Computed values

r2SCAN gives Ge on Hf's site in HfZrO4 in Pc (polar orthorhombic phase, Hf and Zr in alternate (001) planes, charge -2) (remark: such values missed their lab check) an O 1s binding energy shift from the defect-free crystal in the initial-state approximation, for one atom 2.0 Å from the defect centre (lower value of 2 site types at this distance) of -0.28 eV, an O 1s BE shift vs. defect-free bulk in the initial-state approximation (single atom 2.0 Å from the defect centre, higher-valued of 2 environments at this distance) of -0.16 eV, an initial-state O 1s core-level binding energy shift relative to the pristine crystal for an atom 2.1 Å from the defect center of -0.27 eV, an initial-state O 1s core-level binding energy shift relative to the pristine crystal for an atom 2.4 Å from the defect center of -0.70 eV, an initial-state O 1s core-level binding energy shift relative to the pristine crystal for an atom 2.5 Å from the defect center of -0.63 eV and an O 1s binding energy shift from the defect-free crystal in the initial-state approximation, for one atom 2.7 Å from the defect centre (lower value of 2 site types at this distance) of -0.85 eV.
r2SCAN gives a vacancy–Al defect pair (v<sub>O</sub>–Al<sub>Si</sub>) in alpha-quartz O<sub>2</sub>Si in No. 154 (net charge -1 e) (remark: such values missed their lab check) an initial-state O 1s core-level binding energy shift relative to the pristine crystal for an atom 2.0 Å from the defect center of -2.13 eV, an O 1s binding energy shift from the defect-free crystal in the initial-state approximation, for one atom 2.1 Å from the defect centre (lower value of 2 site types at this distance) of -2.17 eV, an O 1s BE shift vs. defect-free bulk in the initial-state approximation (single atom 2.1 Å from the defect centre, higher-valued of 2 environments at this distance) of -2.09 eV, an initial-state O 1s core-level binding energy shift relative to the pristine crystal for an atom 2.9 Å from the defect center of -1.23 eV, an initial-state O 1s core-level binding energy shift relative to the pristine crystal for an atom 3.0 Å from the defect center of -1.14 eV and an initial-state O 1s core-level binding energy shift relative to the pristine crystal for an atom 3.1 Å from the defect center of -1.09 eV.